First-principles data

Q: What does r2SCAN give for tetragonal CeLiO2 (P4/mmm, tetragonal)?
A: The magnetic moment is 0.00 μB per atom.

Task: estimate the r2SCAN+rVV10 result for orthorhombic MoVTiSe5 (Pmn21, orthorhombic).
Answer: magnetic moment 0.00 μB per atom

Task: estimate the r2SCAN+rVV10 result for Sc2SiTe5 (P4/mmm).
Answer: magnetic moment 0.00 μB per atom

Task: estimate the r2SCAN+U result for tetragonal V4O5 (P41, tetragonal) (remark: the magnetic order is undecided).
Answer: magnetic moment 0.00 μB per atom

Q: What does r2SCAN give for hexagonal SnY2BaSe6 (P-62m, hexagonal)?
A: The magnetic moment is 0.00 μB per atom.

Task: estimate the r2SCAN result for orthorhombic Cu2Ho2O5 (Pna21, orthorhombic) (remark: 4f moments left out).
Answer: magnetic moment 0.00 μB per atom

Q: What does r2SCAN+U give for MnFe2O4 (P3m1)?
A: The magnetic moment is 0.00 μB per atom.
In experiments on MnFe2O4 (spinel, Fd-3m), the saturation moment per atom is 0.657 μB (0 K).

Q: What does r2SCAN give for orthorhombic ZrMnF8 (Cmmm, orthorhombic)?
A: The magnetic moment is 0.00 μB per atom.